Calculated properties

DFT (PBE) run on ZrW3O8 [P2/m, No. 10] finished: mean atomic volume = 11.8 A^3/atom
PBE0@PBE run on InTeI [P21/c, No. 14] finished: calculated E_g = 2.17 eV
r2SCAN meta-GGA run on CuTi [P-6m2, No. 187] finished: density of states within about 0.2 eV of the Fermi energy = 1.119 states/eV per atom, mean Fermi speed = 2.915 10⁵ m/s
MACE-MPA-0+D3(BJ) (machine-learned potential) run on Ti2ScKO6 [I-42m, No. 121] finished: mean atomic volume = 11.0 A^3/atom
PET-OMat-S (machine-learned potential) run on cobalt distannide [I4/mcm, No. 140], (001)-plane biaxial strain: +3% finished: E_strain = 19.21 meV per atom, mean biaxial stress (tension positive) = 5.191 GPa
AM05 run on RbCs [P4/mmm, No. 123], (001)-plane biaxial strain: -2.4% finished: density of states within about 0.2 eV of the Fermi energy = 1.012 states/eV per atom, mean Fermi speed = 4.798 10⁵ m/s
DFT (PBEsol) run on Mg5S3Se2 [R3m, No. 160] finished: mean atomic volume = 24.0 A^3/atom
DFT (PBE) run on SnTiSe4 [I-4m2, No. 119] finished: mass per unit volume = 4.641 g cm⁻³, average nearest-neighbor distance = 2.575 Å, unit cell dimension a = 5.250 Å, lattice parameter c = 12.53 Å, mean Se-site bond distance (CN = 3) = 2.649 Å
PBE+SOC run on Ag3Cu3Pb2 [Pmm2], on the lattice of Ag3Cu3Sn2 finished: density of states within about 0.2 eV of the Fermi energy = 0.247 states/eV per atom
r2SCAN+D3(BJ) run on LuAgSSe [I41md] finished: electron effective mass m* = 0.24 m0
DFT (PBE) run on Sn2Pb2SeSTe2 [Pm, No. 6] finished: unit cell dimension a = 7.670 Å, unit-cell parameter b = 4.425 Å, lattice parameter c = 7.740 Å, mass per unit volume = 6.820 g cm⁻³, average nearest-neighbor distance = 3.023 Å, lattice angle β of the conventional cell = 109.3 degrees
DFT (PBEsol) run on MoNbC2 [Pmm2, No. 25], (001)-plane biaxial strain: -0.5% finished: density of states within about 0.2 eV of the Fermi energy = 0.620 states/eV per atom, mean Fermi speed = 3.643 10⁵ m/s, E_strain = 1.195 meV per atom, mean biaxial stress (tension positive) = -3.490 GPa
PBE+D3(BJ) run on VPt2Se6 [C2/m] finished: unit cell dimension a = 19.06 Å, unit-cell parameter b = 3.658 Å, lattice parameter c = 5.164 Å, mass per unit volume = 8.439 g cm⁻³, average nearest-neighbor distance = 2.516 Å, lattice angle β of the conventional cell = 90.30 degrees
DFT (PBE) run on VRuSi [F-43m] finished: formation energy per atom = -0.25 eV/atom
r2SCAN meta-GGA run on Nb2AsP [Cc, No. 9] finished: unit cell dimension a = 9.610 Å, unit-cell parameter b = 9.610 Å, lattice parameter c = 6.276 Å, mass per unit volume = 7.235 g cm⁻³, average nearest-neighbor distance = 2.557 Å, lattice angle β of the conventional cell = 112.5 degrees
rSCAN run on CrTi2Zr2N5 [Immm, No. 71], +4.5% uniaxial deformation along [100] finished: net spin moment = 0.30 μB/atom
GFN1-xTB (tight binding) run on W2S3Se [P21/m, No. 11] finished: mean atomic volume = 17.5 A^3/atom
r2SCAN meta-GGA run on AlBaSi [P-6m2, No. 187], (0001)-plane biaxial strain: -0.5% finished: density of states within about 0.2 eV of the Fermi energy = 0.465 states/eV per atom, mean Fermi speed = 4.899 10⁵ m/s, E_strain = 0.680 meV per atom, mean biaxial stress (tension positive) = -0.734 GPa
PBE+D3(BJ) run on copper aluminum dioxide [P4/mmm, No. 123] finished: mass per unit volume = 4.848 g cm⁻³, average nearest-neighbor distance = 1.958 Å, unit cell dimension a = 3.610 Å, lattice parameter c = 3.221 Å, mean Cu-site bond distance (CN = 8) = 2.419 Å; vs experiment: CuAlO2 (rhombohedral, R-3m): density 5.104 g/cm³ (X-ray)
DFT (PBE) run on Ba2SbVO6 [P4/mmm, No. 123], alternating spin-up and spin-down (001) planes finished: largest atomic spin magnetic moment = 1.333 μ_B, energy difference E − E_FM (reference initialized as FM) = -4.42 meV per V atom
PET-OMAD-S+D3(BJ) (machine-learned potential) run on K3As [P63/mmc], on the lattice of K3P finished: elastic stiffness c44 = 6.69 GPa, Poisson's ratio (Voigt–Reuss–Hill average) = 0.283, longitudinal acoustic velocity (polycrystalline average) = 3.659 km s⁻¹, transverse acoustic velocity v_T in polycrystalline form = 2.011 km s⁻¹, Debye characteristic temperature from elastic data = 211.3 K
DFT (PBE) run on Na2CO3 [C2/m], +1% biaxial strain in the (010) plane (remark: doubtful) finished: harmonic mean of the directional hole effective masses = 3.106 m0
vdW-DF-C09 run on FeLiN [P63mc, No. 186], +1.5% strain along the [0001] axis, no transverse cell relaxation (remark: without LO-TO splitting) finished: maximum zone-center phonon frequency (no LO-TO splitting) = 724 cm^-1
revTPSS run on Mo2Zr3Si3 [P63/mcm, No. 193] finished: density of states within about 0.4 eV of the Fermi energy = 0.555 states/eV per atom
r2SCAN meta-GGA run on Zn5Se2Te3 [R3m, No. 160] finished: harmonic mean of the directional hole effective masses = 0.257 m0
DFT (PBEsol) run on CuGaOSe [R3m], at 3 GPa finished: unit cell dimension a = 3.503 Å, lattice parameter c = 17.62 Å, mass per unit volume = 6.073 g cm⁻³, average nearest-neighbor distance = 2.105 Å, shortest center-to-vertex distance in the Cu coordination polyhedron = 2.044 Å, maximum first-shell Cu–neighbour separation r_max = 2.280 Å
DFT (PBEsol) run on CrMo2Hf3N6 [P3m1, No. 156], +2% uniaxial deformation along [11-20] (remark: not the ground state) finished: mean atomic volume = 10.7 A^3/atom
r2SCAN meta-GGA run on PtCu2Al6 [P-3m1] (remark: doubtful: it includes the strain energy of another functional's geometry) finished: formation energy per atom = -0.47 eV/atom
DFT-LDA run on Cu2BaSe2 [I4/mmm, No. 139] finished: B_0 = 74 GPa
GFN1-xTB (tight binding) run on Ge3Si [P-4m2], -1% biaxial strain in the (100) plane (remark: without LO-TO splitting) finished: maximum zone-center phonon frequency (no LO-TO splitting) = 332 cm^-1
DFT (PBE) run on Fe6ZrSi6 [P6/mmm, No. 191] (remark: not the ground state) finished: net spin moment = 0.58 μB/atom
PET-OMat-S (machine-learned potential) run on Ge2Ga2Te5 [P-3m1, No. 164] (remark: doubtful: it includes the strain energy of another functional's geometry) finished: formation energy per atom = -0.13 eV/atom